Simulation summary

At the DFT-r2SCAN level, YScCu2 (Fm-3m, cubic) (remark: doubtful: it includes the strain energy of another functional's geometry) shows a ΔH_mix relative to YCu (Pm-3m) and ScCu (Pm-3m) of 22.64 meV per atom.